Q: What does r²SCAN give for Zr8C5 (zirconium carbide) (R-3m, no. 166)?
A: The modulus of elasticity in shear is 101 GPa and the E is 250 GPa.

Q: What does r2SCAN+rVV10 give for ZrTiS6 (zirconium titanium sulfide) (Pm, no. 6)?
A: The modulus of elasticity in shear is 26 GPa and the E is 66 GPa.

Task: estimate the GGA-PBEsol result for CaFe2P2 (calcium iron phosphide) (I4/mmm, no. 139).
Answer: modulus of elasticity in shear 97 GPa and E 225 GPa

Task: estimate the r2SCAN+rVV10 result for Nb2Te (niobium telluride) (P4/nmm, no. 129).
Answer: modulus of elasticity in shear 36 GPa and E 93 GPa

Task: estimate the r²SCAN result for the Pr-Ag-Al compound PrAgAl (Imm2, no. 44).
Answer: modulus of elasticity in shear 30 GPa and E 79 GPa

Q: What does r2SCAN+rVV10 give for In2Ti2O7 (Fd-3m)?
A: The modulus of elasticity in shear is 71 GPa and the E is 192 GPa.

Task: estimate the r²SCAN result for La3Ni2Si2N3 (I4/mmm, no. 139).
Answer: modulus of elasticity in shear 72 GPa and E 186 GPa

Task: estimate the r²SCAN result for Ho3ScO6 (holmium scandium oxide) (R-3, no. 148).
Answer: modulus of elasticity in shear 71 GPa and E 186 GPa